Simulation summary

Crystal; Symmetry; Case; Method; Remark; Result
Ge(O)H + H⁻ channel of DEA to gaseous Ge(O)H2; -; -; r2SCAN-D4//ωB97X-D3(BJ); not checked against measurements; thermochemical onset at 0 K 2.07 eV
orthorhombic Mo2C; -; r2SCAN structure, axes a < c < b; HSE06; -; average carrier speed at the Fermi level 5.53 ×10⁵ m/s
amorphous indium gallium zinc oxide with an atomic ratio of In:Ga:Zn = 4:1:1; -; "O atom (neighbours Ga at 1.86 Å (which has 4 O), In at 2.06 Å (6 O), In at 2.17 Å (6 O); 3.73 Å from the defect) at an O vacancy holding one H (charge -1; as H on metal; the missing O was bonded to 3 In and 1 Ga; nearest metals In at 1.6 Å, In at 1.7 Å, In at 2.5 Å, In at 3.3 Å and In at 3.4 Å)"; HSE06 on r2SCAN geometries; "such values missed their lab check; a learned potential made the glass; it may ionize in a larger cell; metals trap two of the electrons, and in HSE06 such forms are almost never as stable as charge +1"; "¹⁷O C_Q 4.71 MHz; electric field gradient asymmetry parameter 0.35"
LaRh3Si2; P6/mmm; r2SCAN structure; r2SCAN+SOC + Boltzmann transport with a constant mean free path; "the same calculation in r2SCAN missed its lab check; so anisotropic that a polycrystal's value can lie far from the mean"; "apparent Hall density at T = 295 K based on the magnitude of the average RH 4.01 ×10²² cm⁻³; μH/λ at 295 K (mean free path λ in nm) 0.874 cm²/(V s)"
one oxygen atom introduced into the amorphous Ru50Ta50 structure; -; in one cell, at the highest saddle of the easiest endless path, with nearby atoms Ta 2.00, Ta 2.04, Ru 2.10 Å away; r2SCAN; a learned potential made the glass; "imaginary vibrational frequency of O in the fixed host (lowest of three modes) 218 cm⁻¹; frozen-host O vibrational frequency ν2 (second of three in ascending order) 469 cm^-1; ν_max of the three O modes (host fixed) 548 cm^-1"
coincidence interface of NiAl(110) with Si-terminated 3C-SiC(111); -; matched at 10:14 surface cells, rotated by 10.9°, SiC strained by 1.4% and -0.6%; PBEsol; "not checked against measurements; an idealized interface"; work of separation for cohesive failure in the NiAl, leaving its interfacial layer bonded to the other side 3.55 J/m²
reduced-density amorphous InGaZnO4 (ρ = 5.24 g cm⁻³); -; Ga atom (bonded to 4 O at 1.82 to 1.86 Å), defect-free, quenched sample 6; r2SCAN with semicore states; "such values missed their lab check; a learned potential made the glass"; ⁷¹Ga C_Q 12.9 MHz
Ge; -; interstitial F, charge -1; r2SCAN; -; "radial distance R of the 4 nearest Ge atoms from F 2.43 angstrom; F–Ge stretching force constant for the 4 nearest Ge neighbors -0.4 eV/Å²; d(F–Ge) for the 5th–10th nearest Ge atoms 2.86 angstrom; k_stretch(F–Ge) for the 5th–10th nearest Ge 0.7 eV/Å²"
α-quartz SiO2; P3221; Al on Si's site next to Ge on Si's site, charge -1, C1 symmetry, local vibrational mode: the only one, mostly of atoms other than the defect's Al, in a phonon gap; PBEsol at r2SCAN's lattice; its lab check passed, but had no case like this; harm. freq. 929 cm^-1
dissociation of CH2I into CH2 and I in the gas phase; -; -; PBE0-D3(BJ)//ωB97X-D3(BJ); not checked against measurements; BDE at 0 K 2.86 eV
conversion of adsorbed Al(C2H5)2 and adsorbed CuCl into adsorbed Al(C2H5)2Cl and adsorbed Cu on Al-terminated θ-CuAl2(001); -; -; optB88-vdW//rev-vdW-DF2; the same calculation in rev-vdW-DF2 missed its lab check; E_act vs. separately adsorbed reactants 0.40 eV
4H-SiC; -; interstitial Ti, net spin 3 μB at charge +1 and 2 μB at charge 0; HSE06; "the spin is unsure; such values missed their lab check"; emission FWHM at 0 K for hole capture in charge state 0 0.35 eV
bare Cu2O(111); -; ordered monolayer of the thiol C11H24S (R-SH → RS* + H*, R = undecyl, H* on a surface anion), 4.84 molecules per nm², 3 per cell; rev-vdW-DF2; "this kind of calculation missed its lab check; such tilts were far too large; a non-stoichiometric surface may be more stable; the molecules pull a cation off the surface, and may etch it"; average angle between the molecular tails and the surface normal 33 degrees
CoSi2; Fm-3m; fluorite-type structure, under a constant hydrostatic tension of 2 GPa, in tension along [111], other stresses relaxed, stress and strain counted from the hydrostatic state; r2SCAN; "not checked against measurements; the structure may change to another form before the highest stress; in r2SCAN an instability sets in before the peak"; "ideal strength in tension (first peak of the true stress vs. strain curve) 37.2 GPa; critical engineering strain εc at peak tensile stress 32.5 %"
layered hexagonal (held flat) Al0.75Sc0.25N with B on 8.33% of the cation sites; -; clamped to the wurtzite phase's (0001) plane at -3% biaxial strain, one quasi-random Al32Sc12B4N48 cell; r2SCAN+rVV10; the same calculation in HSE06 missed its lab check; calculated bandgap energy (counting any defect levels) 2.63 eV
α-Al2O3; R-3c; substitutional Sb on the Al site, charge -2, atom: O with 3 Al at 1.81 to 1.91 Å, 1 Sb at 2.10 Å and 1 O at 2.30 Å, 2.1 Å from the defect; HSE06 ΔSCF on r2SCAN geometries; such values missed their lab check; O 1s core-level shift (CLS) referenced to the ideal bulk crystal -1.42 eV